crystal	space group	system	theory	remark	vertical emission energy for radiative hole capture at charge state -1 [eV]	vertical hole photoionization energy of the defect in charge state 0 [eV]
HfZrO4	Pc	Sb on Hf's site, net spin 1 μB at charge 0 and 0 μB at charge -1	r2SCAN	one charge is never the lowest (negative U); the host also self-traps holes; such energies were too low in their lab check	1.21	3.31